Simulation summary

Crystal, Case, Theory, Remark, "Relaxation volume (charge -3, Fermi level at the valence band top) [Å³]", "Relaxation volume (charge -3, Fermi level at the conduction band bottom) [Å³]"
monoclinic hafnium dioxide, "complex of a Ti-for-Hf substitution and a Ba-for-Hf substitution, most stable geometry for each charge state", DD-r2SCAN, not checked against measurements, 22.8, 19.0